First-principles data

unimolecular decomposition of SbHBr(g) to SbBr(g) and H(g) by CCSD(T)//ωB97X-D3(BJ) (remark: not checked against measurements) => bond dissociation energy at 0 K 2.47 eV
unimolecular decomposition of GeH2FCl(g) to GeHFCl(g) and H(g) by ωB97M-V//ωB97X-D3(BJ) (remark: not checked against measurements) => bond dissociation energy at 0 K 3.43 eV
gas-phase dissociation B(NMe2)2 → B(NMe2) + NMe2 by PBE0-D3(BJ)//ωB97X-D3(BJ) (remark: not checked against measurements) => bond dissociation energy at 0 K 3.46 eV
unimolecular decomposition of HfHF(g) to HfH(g) and F(g) by B2GP-PLYP-D3(BJ)//ωB97X-D3(BJ) (remark: not checked against measurements) => bond dissociation energy at 0 K 6.77 eV
unimolecular decomposition of ReOCl(g) to ReCl(g) and O(g) by CCSD(T)//ωB97X-D3(BJ) (remark: not checked against measurements; some of this molecule's thresholds have a large triples correction; a ground state's spin is unsure) => bond dissociation energy at 0 K 6.62 eV
unimolecular decomposition of WF3Cl(g) to WF3(g) and Cl(g) by r²SCAN-D4//ωB97X-D3(BJ) (remark: not checked against measurements; a ground state's spin is unsure) => bond dissociation energy at 0 K 4.02 eV
gas-phase dissociation V(O)Me2 → V(O)Me + CH3 by r²SCAN-D4//ωB97X-D3(BJ) (remark: not checked against measurements) => bond dissociation energy at 0 K 2.57 eV
gas-phase dissociation PH2Me → PHMe + H by CCSD(T)//ωB97X-D3(BJ) (remark: not checked against measurements) => bond dissociation energy at 0 K 3.42 eV
gas-phase dissociation WCl5(OEt) → WCl5 + OEt by PBE0-D3(BJ)//ωB97X-D3(BJ) (remark: not checked against measurements; a structure keeps a stray imaginary mode) => bond dissociation energy at 0 K 2.72 eV
unimolecular decomposition of ZrCl(OH)(g) to Zr(OH)(g) and Cl(g) by CCSD(T)//ωB97X-D3(BJ) (remark: not checked against measurements; a ground state's spin is unsure) => bond dissociation energy at 0 K 5.03 eV
unimolecular decomposition of SiFCl2(g) to SiFCl(g) and Cl(g) by r²SCAN-D4//ωB97X-D3(BJ) (remark: not checked against measurements) => bond dissociation energy at 0 K 3.08 eV
unimolecular decomposition of BH(PH3)(g) to B(PH3)(g) and H(g) by ωB97M-V//ωB97X-D3(BJ) (remark: not checked against measurements; a ground state's spin is unsure) => bond dissociation energy at 0 K 3.88 eV
gas-phase dissociation ZnH(OtBu) → Zn(OtBu) + H by PBE0-D3(BJ)//ωB97X-D3(BJ) (remark: not checked against measurements) => bond dissociation energy at 0 K 3.30 eV
gas-phase dissociation SiCpMe3 → SiMe3 + Cp by ωB97M-V//ωB97X-D3(BJ) (remark: not checked against measurements) => bond dissociation energy at 0 K 3.30 eV
unimolecular decomposition of CI2(g) to CI(g) and I(g) by ωB97M-V//ωB97X-D3(BJ) (remark: not checked against measurements) => bond dissociation energy at 0 K 1.99 eV
unimolecular decomposition of ZrH4(g) to ZrH3(g) and H(g) by PBE0-D3(BJ)//ωB97X-D3(BJ) (remark: not checked against measurements) => bond dissociation energy at 0 K 2.94 eV
unimolecular decomposition of IrO2Cl(g) to IrO2(g) and Cl(g) by r²SCAN-D4//ωB97X-D3(BJ) (remark: not checked against measurements) => bond dissociation energy at 0 K 3.78 eV
gas-phase dissociation Ta(OEt)2 → Ta(OEt) + OEt by r²SCAN-D4//ωB97X-D3(BJ) (remark: not checked against measurements; a ground state's spin is unsure; a structure keeps a stray imaginary mode) => bond dissociation energy at 0 K 5.49 eV
the gas-phase dissociation SH(OiPr) → S(OiPr) + H by r²SCAN-D4//ωB97X-D3(BJ) (remark: not checked against measurements) => bond dissociation energy at 0 K 3.10 eV
the gas-phase dissociation ZrCpH → ZrH + Cp by CCSD(T)//ωB97X-D3(BJ) (remark: not checked against measurements; a ground state's spin is unsure) => bond dissociation energy at 0 K 4.95 eV
the gas-phase dissociation Nb(NtBu)Br → NbBr + NtBu by PBE0-D3(BJ)//ωB97X-D3(BJ) (remark: not checked against measurements) => bond dissociation energy at 0 K 5.27 eV
Sb–NH2 bond cleavage in gas-phase Sb(NH2) by r²SCAN-D4//ωB97X-D3(BJ) (remark: not checked against measurements; a ground state's spin is unsure) => bond dissociation energy at 0 K 2.30 eV
the gas-phase dissociation SiCl2(PMe3) → SiCl(PMe3) + Cl by B2GP-PLYP-D3(BJ)//ωB97X-D3(BJ) (remark: not checked against measurements) => bond dissociation energy at 0 K 4.19 eV
the gas-phase dissociation TaCl5(PMe3) → TaCl4(PMe3) + Cl by PBE0-D3(BJ)//ωB97X-D3(BJ) (remark: not checked against measurements) => bond dissociation energy at 0 K 3.69 eV